| crystal | case | theory | remark | result |
|---|---|---|---|---|
| Sr-substituted rocksalt CaO (2 Sr_Ca per 16-f.u. cell) | one quasi-random cell, stress-free, space group Fmmm, pseudocubic axes a ≤ b ≤ c | PBEsol on r²SCAN+rVV10 geometries | this method missed its lab check | optical permittivity along a 3.86; optical permittivity along b 3.86; optical permittivity along c 3.86 |
| 2H-aluminum nitride | Mg_Al-Mg_Al, energetically preferred configuration in each charge state | HSE06 | not checked against measurements | relaxation volume (charge +1, Fermi level at the valence band top) 11.2 Å³; relaxation volume (charge +1, Fermi level at the conduction band bottom) 18.2 Å³; slope of the formation energy with tensile biaxial strain in the (001) plane (charge +1, Fermi level at the valence band top) -176 meV/%; slope of the formation energy with tensile strain under uniaxial stress along [100] (charge +1, Fermi level at the valence band top, minimum over orientations) -101 meV/%; slope of the formation energy with tensile strain under uniaxial stress along [100] (charge +1, Fermi level at the valence band top, maximum over orientations) -32 meV/% |
| amorphous indium gallium zinc oxide with an atomic ratio of In:Ga:Zn = 3:1:1 | In atom (with a share of the trapped electrons; neighbours O at 2.14, 2.15, 2.23 and 2.41 Å; nearest metal In at 2.85 Å; 4.0 Å from the defect) at interstitial H (charge -1; as a hydroxyl; nearest metals Zn at 2.3 Å, In at 2.5 Å, Zn at 2.5 Å, In at 2.7 Å and In at 3.0 Å) | r2SCAN | a learned potential made the glass; metals trap two of the electrons, and in HSE06 such forms are almost never as stable as charge +1 | gain of s electrons in the atom's sphere (relative to the same atom without the defect) 0.14 |
| reaction of WH(O)Cl₃ with H₂ to form WH₂(O)Cl₂ and HCl in the gas phase | - | CCSD(T)//ωB97X-D3(BJ) (ωB97X-V for some structures) | the same calculation in ωB97M-V missed its lab check on activation energies; its basis overbinds saddles with such heavy atoms, so the barrier is probably too low | activation enthalpy at 298 K (from separated reactants, singlet path) 110.2 kJ/mol |
| wurtzite Al₀.₆₇Sc₀.₃₃N(0001) sandwiched between short-circuited Ru(0001) electrodes | 8 cation planes thick, ordered alloy with zigzag chains of the rarer cation, hcp Ru strained to fit the film, abrupt single-domain model, with 1 N added for each outermost cation at its top interface, polarized toward the top interface, planes counted from the interface that the polarization points away from | r²SCAN+rVV10 | not checked against measurements | density of states at the Fermi level in cation plane 7 0.0017 per eV per cation; density of states at the Fermi level in cation plane 8 0.011 per eV per cation |
| orthorhombic (Pca2_1) Hf₀.₅Zr₀.₅O₂(001) ferroelectric capacitor with O-terminated RuO₂(100) electrodes at zero bias | 8 cation planes thick, ordered alloy, rutile RuO2 strained to fit the film, abrupt single-domain model, polarization counted from cubic fluorite, with 1/2 H added for each outermost cation at its top interface, polarized away from the top interface | LDA on r²SCAN+rVV10 geometries | not checked against measurements; an energy is sensitive to spin; the reference film became distorted at an interface; includes any change in the interface's reconstruction | energy change from the stoichiometric interface (relative to H2 at 0 K, uncorrected) -1.51 eV per H added |
| (110)-oriented silicon with hydrogen surface termination outside the reaction site | those unreacted Si-H bonds that were held in place (6 per cell) around the step SnCl4(g) → SnCl3* + Cl* (at two bonded surface atoms (bare Si and bare Si)), simulation cell of 1.3 nm² | finite-field PBEsol | not checked against measurements; each bond is taken as a local mode | summed infrared intensity of their stretches (before the step, field normal to the surface) 42 km/mol |
| pristine Ta(110) surface | reaction SiCl4 → SiCl3* + Cl* (dissociative adsorption), surface supercell of 1.23 nm² | r²SCAN+rVV10 | this method missed its lab check on barriers; other bonds change too | reverse barrier 6.96 eV |